At the DFT-PBEsol level, hexagonal GaIr3Y2 (P63/mmc) shows a DOS near EF (about ±0.4 eV) of 0.635 states/eV per atom, a Hill-averaged shear modulus GH of 73.90 GPa, an isotropic Young's modulus in the Voigt–Reuss–Hill (VRH) scheme of 195.0 GPa, an elastic constant C11 of 316.5 GPa, an elastic constant C12 of 114.1 GPa and an elastic constant C13 of 117.0 GPa.

At the DFT-HSE06 level, monoclinic Pt5P2 (C2/c) shows a DOS near EF (about ±0.4 eV) of 0.310 states/eV per atom.

According to DFT-HSE06, gold-site silver in tetragonal Au2YMg2 (I4/mmm) (substituted fraction x = 1/10) has a DOS near EF (about ±0.4 eV) of 0.453 states/eV per atom.

At the revTPSS level, chromium-site beryllium (12-fold site) in cubic Cr23C6 (Fm-3m) (substituted fraction x = 1/23) shows a DOS near EF (about ±0.4 eV) of 0.817 states/eV per atom.